Task: estimate the HSE06 hybrid DFT result for gallium substituting for aluminum next to an interstitial hydrogen atom in θ-aluminium oxide (charge 0, spin 1/2, on the Al site with 4 O at a mean 1.77 Å, about C1 symmetry, nucleus: O with 1 Ga at 1.89 Å and 3 Al at 1.93 to 1.98 Å, 2.28 Å from the atom with the most spin) (remark: this charge is never the stable one).
Answer: isotropic ¹⁷O HFCC -32.5 MHz, ¹⁷O dipolar hyperfine coupling T (A∥ = a_iso + 2T) -6.49 MHz, ¹⁷O NQCC -2.25 MHz, EFG asymmetry parameter η 0.05, net spin within the atom's Voronoi cell 0.036 electrons and N_s↑ − N_s↓ in the atom's PAW sphere 0.004 electrons

Q: What does PBEsol on HSE06 geometries give for osmium substituting for hafnium in monoclinic hafnium dioxide (#14) (charge 0, spin 1, about C1 symmetry, nucleus: O with 1 Os at 2.09 Å and 3 Hf at 2.16 to 2.29 Å, 2.09 Å from the atom with the most spin)?
A: The isotropic ¹⁷O HFCC is -5.32 MHz, the ¹⁷O dipolar hyperfine coupling T (A∥ = a_iso + 2T) is 2.76 MHz, the ¹⁷O NQCC is -2.75 MHz and the net spin within the atom's Voronoi cell is 0.071 electrons.

Task: estimate the r2SCAN on HSE06 geometries result for barium substituting for zirconium in baddeleyite (zirconium oxide) (charge -1, spin 1/2, about C1 symmetry, nucleus: O with 1 O at 2.05 Å and 4 Zr at 2.14 to 2.74 Å, with the most spin) (remark: this charge is never the stable one; in a test radical the isotropic part was over 25% off the all-electron value).
Answer: isotropic ¹⁷O HFCC -109 MHz and ¹⁷O dipolar hyperfine coupling T (A∥ = a_iso + 2T) -81.5 MHz